Simulation summary

tetragonal CaBiAs₂O₈ in I4̄ by r2SCAN meta-GGA → theoretical band gap 0.00 eV
rhombohedral Sc₈As₃PSe₃ in R3̄m by r2SCAN meta-GGA → theoretical band gap 0.00 eV
monoclinic GaTl₂NaI₄ in P2/m by HSE06 hybrid DFT → theoretical band gap 2.19 eV
TiNiRuIr in Pmmm by r2SCAN meta-GGA → theoretical band gap 0.00 eV
rhombohedral Ta₆PbCs₂Cl₁₈ in R3̄ by HSE06 hybrid DFT → theoretical band gap 1.96 eV
cubic Pa₂RaN₄ in Fd3̄m by HSE06 hybrid DFT → theoretical band gap 3.39 eV
MgAl4O7 in C2/c by GW (G₀W₀@r²SCAN) → theoretical band gap 7.77 eV
CuRhO3 in Cmmm by HSE06 hybrid DFT → theoretical band gap 0.00 eV
trigonal DyCsGeBr₆ in P312 by HSE06 hybrid DFT (remark: 4f levels left out) → theoretical band gap 4.46 eV
orthorhombic NH₄LiBeF₄ in Pna2₁ by HSE06 hybrid DFT → theoretical band gap 9.10 eV
rhombohedral Bi₃CaO₆ in R3̄ by r2SCAN meta-GGA → theoretical band gap 0.00 eV
monoclinic NpPb₂Li₃Se₆ in C2/m by HSE06 hybrid DFT → theoretical band gap 0.00 eV
C14H13CuN3OS in P-1 by HSE06 hybrid DFT → theoretical band gap 2.94 eV
monoclinic HoTb₂PmN₄ in P2/m by HSE06 hybrid DFT (remark: 4f levels left out) → theoretical band gap 0.74 eV
monoclinic SnCuLaS₃ in P2₁/m by HSE06 hybrid DFT → theoretical band gap 1.88 eV
orthorhombic Ga₅CuBa₂ in Cmcm by r2SCAN meta-GGA → theoretical band gap 0.00 eV
triclinic C₂₄H₃₆N₂NiO₈ in P1 by HSE06 hybrid DFT → theoretical band gap 4.97 eV
monoclinic C₈H₁₄O₅ in P2₁ by HSE06 hybrid DFT → theoretical band gap 6.95 eV
Mg4BiSbN in Cmcm by HSE06 hybrid DFT → theoretical band gap 0.00 eV
monoclinic V₂Te₃Se in Pm by r²SCAN+rVV10 → theoretical band gap 0.00 eV
rhombohedral IrScSr₃O₆ in R3̄c by HSE06 hybrid DFT → theoretical band gap 3.92 eV
tetragonal PaCeS₄ in I4₁/amd by HSE06 hybrid DFT → theoretical band gap 1.76 eV
rhombohedral CeIClF in R3m by HSE06 hybrid DFT → theoretical band gap 4.02 eV
orthorhombic IrY₂B₁₀ in Pbam by r2SCAN meta-GGA → theoretical band gap 0.00 eV
triclinic MnY₆Br₁₀ in P1̄ by r²SCAN+rVV10 → theoretical band gap 0.23 eV
La2NiIr4As3 in P-4m2 by r2SCAN meta-GGA → theoretical band gap 0.00 eV
orthorhombic Cs₆PoCl₄ in Cmcm by r²SCAN+rVV10 → theoretical band gap 1.87 eV
monoclinic Ga₂Sr₃As₄ in C2/c by HSE06 hybrid DFT → theoretical band gap 1.35 eV
rhombohedral ZnBiO₃ in R3 by GW (G₀W₀@r²SCAN) → theoretical band gap 1.54 eV
orthorhombic silicon(IV) oxide in Ama2 by HSE06 hybrid DFT → theoretical band gap 7.56 eV [experiment: SiO2 (phase not stated): band gap = 8.8 eV]
monoclinic IrGaS₃ in P2₁/m by HSE06 hybrid DFT → theoretical band gap 1.93 eV
monoclinic C₂H₁₂F₅N₆Sb in C2/m by r²SCAN+rVV10 → theoretical band gap 5.36 eV